Crystal, Symmetry, Case, Method, Density of states within about 0.2 eV of the Fermi energy [states/eV per atom]
tetragonal Zr4NiGa (1 0 1), No. 124, 8.2 Å thick film, r²SCAN+rVV10, 1.030
tetragonal IrCoGe4 (1 0 1), No. 123, 10.0 Å thick film, r2SCAN, 0.624
tetragonal Pt4AgZn5 (1 0 1), No. 123, 8.4 Å thick film, MS-PBEl, 0.327
orthorhombic MgZn6Ga2 (0 1 0), No. 71, 14.9 Å thick film, r2SCAN, 0.278
Sc3Sb2Te, -, "(010)-oriented film, parent-cubic {110} orientation, thickness of about 12 Å, with replacement of the outermost antimony by niobium", HSE03, 0.956
SrIrCoSi2, I-4m2, -, PBEsol, 0.354
CaIrGa3, I4mm, "(100) surface, 6.3 Å film", optB88-vdW, 0.514
tetragonal LaRuIrB2, No. 119, -, r²SCAN+SOC, 0.250